Calculated properties

At the LAK + Boltzmann transport with a constant relaxation time level, NaLi5Sn4 in R3m (r2SCAN structure) (remark: the same calculation in r2SCAN missed its lab check on Hall coefficients for a constant mean free path) shows an initial slope dρ_H/dB of the ordinary Hall resistivity for B ∥ a at 295 K (negative if electron-like) of -11.6 ×10⁻¹⁰ m³/C, an ordinary part of the weak-field Hall coefficient at 295 K for H//c (R_H < 0 if electron-like) of -7.93 ×10⁻¹⁰ m³/C and an ordinary R_H at 295 K (low-field limit, directional average, negative if electron-like) of -10.4 ×10⁻¹⁰ m³/C.